Task: estimate the r²SCAN result for intermetallic PdPt2Sn6 (P-3m1).
Answer: resistivity times mean free path along worst axis 19.3 ×10⁻¹⁶ Ω m²

Task: estimate the r²SCAN result for La2Fe2Si2N (C2/m).
Answer: volume 18.2 Å³/atom

Q: What does r²SCAN give for intermetallic SrMgAgAu (R3m)?
A: The resistivity times mean free path along worst axis is 24.2 ×10⁻¹⁶ Ω m².

Task: estimate the r²SCAN result for intermetallic Ca11Pd4Ag9 (Cmmm).
Answer: electrons per atom (filled shells, Pd 4d) 9.7, band centre from the Fermi level (filled shells, Pd 4d) -2.92 eV, electrons per atom (filled shells, Ag 4d) 9.9 and band centre from the Fermi level (filled shells, Ag 4d) -4.92 eV

Q: What does r²SCAN give for intermetallic TaMnFeGa (F-43m)?
A: The elastic constant (C11) is 184 GPa, the elastic constant (C12) is 143 GPa and the elastic constant (C44) is 112 GPa.

Task: estimate the r²SCAN result for intermetallic V2MoZn (P4/mmm).
Answer: bulk modulus 161 GPa

Q: What does r²SCAN give for Tl2Mn2AsS6 (C2/m)?
A: The energy of formation is -0.55 eV/atom.

Q: What does r2SCAN+rVV10 give for BaRhAuSb2 (barium rhodium gold antimonide) (P4/nmm)?
A: The interband ε2 (0.5 eV) is 38, the interband ε2 (0.75 eV) is 28, the interband ε2 (1 eV) is 22, the interband ε2 (1.25 eV) is 16, the interband ε2 (1.5 eV) is 13 and the interband ε2 (2 eV) is 11.

Q: What does r²SCAN give for Y2ScMg6 (P6/mmm)?
A: The nearest neighbours (Mg–Mg) is 2.93 Å, the nearest neighbours (Sc–Sc) is 3.28 Å and the nearest neighbours (Y–Y) is 3.28 Å.

Q: What does r²SCAN give for Sr2TiO(PO4)2 (Cc)?
A: The electron density of states mass is 5.6 m_e, the effective density of conduction states at 300 K is 3.4e+20 per cm³, the distance to the next conduction band is 0.03 eV, the hole mass is 5.8 m_e, the hole density of states mass is 6.3 m_e and the effective density of valence states at 300 K is 3.9e+20 per cm³.

Q: What does r2SCAN+U give for Mn3TiO8 (manganese titanium oxide) (P6_3mc)?
A: The electron density of states mass is 3.2 m_e, the effective density of conduction states at 300 K is 1.4e+20 per cm³, the distance to the next conduction band of its spin is 0.01 eV, the distance to the conduction bottom of the other spin is 0.36 eV, the hole mass is 3.0 m_e and the hole density of states mass is 4.1 m_e.

Q: What does r²SCAN give for Ca3Ni6As5 (calcium nickel arsenide) (Pmmn)?
A: The mean Bader charge (Ca) is 1.39 e, the mean Bader charge (Ni) is -0.08 e and the mean Bader charge (As) is -0.74 e.

Q: What does r2SCAN+U shifted to the HSE06 gap give for FeV2O6 (iron vanadium oxide) (C2/c)?
A: The refractive index at long wavelengths is 2.24, the electronic permittivity is 5.02, the refractive index at 589 nm is 2.31, the birefringence at long wavelengths is 0.168, the birefringence at 589 nm is 0.169 and the onset of direct absorption at 1 per μm is 1.89 eV.

Task: estimate the r²SCAN result for Sc3PtSn3 (C2/m).
Answer: colour CIELAB (L*) 74, colour CIELAB (a*) -2, colour CIELAB (b*) 1 and colour CIELAB (C*) 2

Q: What does r²SCAN give for intermetallic SrMgAgGa2 (Imm2)?
A: The interband ε2 (0.5 eV) is 36, the interband ε2 (0.75 eV) is 24, the interband ε2 (1 eV) is 17, the interband ε2 (1.25 eV) is 17, the interband ε2 (1.5 eV) is 19 and the interband ε2 (2 eV) is 20.

Task: estimate the r2SCAN+U result for KLiMn(CO3)(PO4) (P21).
Answer: energy above hull 14 meV/atom and density 2.64 g/cm³

Q: What does r2SCAN+rVV10 give for CHAgO2 (Pccn)?
A: The field gradient Vzz (C) is 4.12 ×10²¹ V/m² and the field gradient's asymmetry (C) is 0.50.

Task: estimate the r2SCAN shifted to the HSE06 gap + SOC result for BaInAlTe4 (barium indium aluminum telluride) (P4/nbm).
Answer: refractive index at long wavelengths 2.64, electronic permittivity 6.95, refractive index at 589 nm 3.04, birefringence at long wavelengths 0.258, birefringence at 589 nm 0.377 and onset of direct absorption at 1 per μm 1.86 eV

Q: What does r2SCAN+rVV10 give for Ag2NaSbBr8 (P2/m)?
A: The resistivity times mean free path along worst axis is 84.3 ×10⁻¹⁶ Ω m² and the spin polarisation of current is -14 %.

Task: estimate the r²SCAN result for ScHf2Fe4Ge4 (scandium hafnium iron germanide) (Immm).
Answer: density 8.93 g/cm³

Task: estimate the r²SCAN result for intermetallic Hf3RhIr2 (P4/mmm).
Answer: bulk modulus 210 GPa

Q: What does r2SCAN+rVV10 give for RbFePuS3 (rubidium iron plutonium sulfide) (P2_1/m)?
A: The plasma frequency is 0.24 eV, the rms Fermi velocity is 0.86 ×10⁵ m/s, the resistivity times mean free path is 857 ×10⁻¹⁶ Ω m², the lowest plasma frequency is 0.09 eV, the highest plasma frequency is 0.29 eV and the resistivity times mean free path along best axis is 525 ×10⁻¹⁶ Ω m².

Q: What does r²SCAN give for GdRb3Si2O7 (P6_3/mmc)?
A: The volume is 16.5 Å³/atom.

Q: What does r2SCAN+U+rVV10 give for Fe2RuI8 (iron ruthenium iodide) (C2/m)?
A: The sizes of spin moments (with spin-orbit coupling, Fe) is 3.68 μB and the sizes of spin moments (with spin-orbit coupling, Ru) is 0.48 μB.

Task: estimate the HSE result for C11H16N4O5 (P2_1).
Answer: computed least direct gap 5.40 eV and computed band gap with spin-orbit coupling 5.20 eV

Task: estimate the r2SCAN+rVV10 result for K2SiSeS2 (C2/m).
Answer: electron density of states mass 0.97 m_e, effective density of conduction states at 300 K 2.4e+19 per cm³, distance to the next conduction band 0.92 eV, hole mass 1.6 m_e, hole density of states mass 1.6 m_e and effective density of valence states at 300 K 5.1e+19 per cm³

Q: What does r²SCAN give for Sr4Mg6F19 (strontium magnesium fluoride) (I23)?
A: The states at the Fermi level per eV per atom of its element (Sr 4d) is 0.083 and the states at the Fermi level per eV per atom of its element (F 2p) is 0.005.

Q: What does r2SCAN+rVV10 give for NiNb2SeS4 (Cmcm)?
A: The colour CIELAB (L*) is 69, the colour CIELAB (a*) is 3, the colour CIELAB (b*) is 3 and the colour CIELAB (C*) is 4.

Q: What does r2SCAN+rVV10 give for Tl2DyGaI6 (thallium dysprosium gallium iodide) (R3)?
A: The nearest neighbours (Dy–I) is 3.00 Å, the nearest neighbours (Ga–I) is 3.17 Å and the nearest neighbours (Tl–I) is 3.47 Å.

Task: estimate the r²SCAN result for hexagonal zirconium monophosphide.
Answer: resistivity times mean free path along worst axis 35.6 ×10⁻¹⁶ Ω m²

Q: What does r2SCAN+rVV10 give for Pr4N2Te3 (Pnma)?
A: The nearest neighbours (Pr–N) is 2.32 Å and the nearest neighbours (Pr–Te) is 3.12 Å.

Task: estimate the r2SCAN+U result for Ra2MnF6 (radium manganese fluoride) (P-3m1).
Answer: volume 16.1 Å³/atom